C4 Nb1 Ta1 Ti2 (R-3m) | r2SCAN | shear modulus G: 217 GPa | Young's modulus E: 523 GPa
Ge5 N10 O6 Re4 Zn3 (R3m), (0001) facet | r2SCAN (remark: may be polar) | surface energy per unit area: 1.26 J m⁻²
Ga4 Sn3 Ti10 (Pmma) | r2SCAN (remark: the magnetic order is undecided) | total magnetic moment per atom: 0.00 μB/atom
Ir1 K1 S1 Se1 (P-3m1), (10-10) facet | r2SCAN | E_vac − E_VBM: 3.63 eV
Mg2 S2 Se1 Zn1 (Cmc21) | HSE06 | total magnetic moment per atom: 0.00 μB/atom
Ga3 Mo6 N4 (P-6m2) | r2SCAN | total magnetic moment per atom: 0.00 μB/atom
AlTaN2 (P63/mmc) | r2SCAN | density: 10.35 g/cm³ | energy above the lowest-energy combination of other phases: 100 meV atom⁻¹ | cohesive energy E_c: 6.66 eV atom⁻¹ | electronic density of states at the Fermi level N(E_F): 0.01 per eV per atom
Ni1 Sc1 Si2 (Cmcm) | r2SCAN | cell volume per atom: 14.7 Å³ per atom
Hf5 In3 N3 (R3m) | r2SCAN | density: 11.62 g/cm³ | energy above the lowest-energy combination of other phases: 33 meV atom⁻¹ | cohesive energy E_c: 6.00 eV atom⁻¹ | electronic density of states at the Fermi level N(E_F): 0.36 per eV per atom
Na3 O4 Ta1 (I-43m) | HSE06 | total magnetic moment per atom: 0.00 μB/atom
Ga4As2O9 (Pbam) | r2SCAN | shear modulus G: 59 GPa | Young's modulus E: 150 GPa
B5 V2 (Fmmm), spin polarisation off | r2SCAN | density: 4.80 g/cm³ | cohesive energy E_c: 6.30 eV atom⁻¹ | electronic density of states at the Fermi level N(E_F): 0.349 per eV per atom
Ba1 In2 Pd1 (Cmcm), (010) facet | r2SCAN | E_vac − E_F: 2.21 eV
ordered In0.75Al0.25P (P-43m) | r2SCAN+rVV10 | bulk modulus: 76 GPa
Be1 C1 Ti1 (P63/mmc), (11-28) facet | r2SCAN | surface energy per unit area: 2.92 J m⁻²
Pt2 Sb1 Sc2 Sn1 (P-4m2) | r2SCAN | density: 9.27 g/cm³ | energy above the lowest-energy combination of other phases: -8 meV atom⁻¹ | cohesive energy E_c: 5.42 eV atom⁻¹ | electronic density of states at the Fermi level N(E_F): 0.53 per eV per atom
Ni1 Pd3 (I4/mmm) | r2SCAN | total magnetic moment per atom: 0.48 μB/atom
orthorhombic As2O5 | r2SCAN+rVV10 | shear modulus G: 51 GPa | Young's modulus E: 132 GPa
Cl1 In1 (Ibam) | r2SCAN+rVV10 | total magnetic moment per atom: 0.00 μB/atom
CaAg3F6 (Cmmm), (021) surface | r2SCAN | E_vac − E_VBM: 6.31 eV
defect chalcopyrite CdIn2Te4 (I-4), (102) facet | r2SCAN+rVV10 | surface energy per unit area: 0.49 J m⁻²
Sr3Sc2O5F2 (I4/mmm) | HSE06 | computed band-gap energy: 5.29 eV
Li3 Mo4 N16 Si4 Ti3 (P3m1), (0001) facet | r2SCAN | surface energy per unit area: 0.06 J m⁻²
Be1 Li4 O8 Pr2 Si1 (P-42m) | r2SCAN | E_form: -2.85 eV atom⁻¹